Simulation summary

Task: estimate the hybrid DFT (HSE06) result for Ba2Sr3CaO6 (C2).
Answer: density 5.194 g/cm³, mean distance to the nearest neighbour 2.517 Å, lattice constant a 6.426 Å, lattice constant b 11.13 Å, lattice constant c 6.390 Å and β of the conventional cell 109.5 °